When ZnBeS$_{2}$ (space group Cm, #8) (bands: hse06, direction: fastest, kelvin: 300, field: 100, length: 50) is calculated with ensemble Monte Carlo (on r2SCAN's valleys corrected by HSE06), the MC-simulated electron mobility μ$_{n}$ along the applied field is 200 cm²/Vs.
We ran r2SCAN with the gap of HSE06, with independent particles on Gd$_{2}$Y$_{2}$O$_{4}$TeCl$_{2}$ (space group I4/mmm, #139) and found that its k (film, λ = 193 nm) is 1.04 and its film refractive index at 193 nm is 2.52.
When Ca3LaIr (space group P4/mmm) is calculated with r2SCAN, the ⟨ε$_{2}$^inter⟩ (λ = 800–2500 nm) is 25.8, the average 700–1350 nm optical absorption per particle volume for a small spherical nanoparticle in water is 6.8 μm² per μm³ and the average 400–700 nm optical absorption per particle volume for a small spherical nanoparticle in water is 30.0 μm² per μm³.
When the (3 1 1) LaOS surface (space group Cmce, #64) is calculated with r2SCAN, the surface energy σ is 0.69 J m⁻².